With r2SCAN, we obtain for Hf4IrBi2 (I4/mcm) a volume per atom of 23.4 Å³ per atom.